Calculated properties

LiRaAs (P63/mmc) by r2SCAN+rVV10 -> convex hull distance ΔE_hull 0.0 meV/atom, E_coh per atom 3.20 eV/atom, density 5.88 g cm⁻³, formation energy E_f calculated with spin–orbit coupling (SOC) -1.083 eV/atom